Simulation summary

At the r2SCAN+SOC level, the (112̄0) surface of Ga₃BN₂P₂ (space group P3m1) (t_film = 8.3 Å) shows an ionization potential (IP) of 5.18 eV. According to r2SCAN+D3(BJ)-ATM, the (100) surface of Mg2Cd2ZnS5 (space group Imm2) (4.0 Å film) has an ionization potential (IP) of 6.34 eV. According to hybrid DFT (HSE06), the (101) surface of SrBe₂N₂ (space group I4/mcm) (t_film = 8.9 Å) has an ionization potential (IP) of 4.34 eV. According to DFT (LDA), an atomically thin sheet of ordered HfS₁.₅Se₀.₅ (space group Pm) (layer count 3) has an ionization potential (IP) of 6.20 eV. According to MS0, an atomically thin sheet of GaCl (space group C2/m) (layer count 4) has an ionization potential (IP) of 4.86 eV. At the DFT (LDA) level, the (010) surface of Pb₄CdS₅ (space group Immm) (t_film = 11.7 Å) shows an ionization potential (IP) of 4.59 eV. At the AM05 level, the (100) surface of ordered In₀.₅Ga₀.₅As (space group P4̄m2) (t_film = 18.7 Å) shows an ionization potential (IP) of 4.67 eV. According to r2SCAN+D3(BJ), an atomically thin sheet of BiSb₃Te₆ (space group Pm) (layer count 2) has an ionization potential (IP) of 4.94 eV.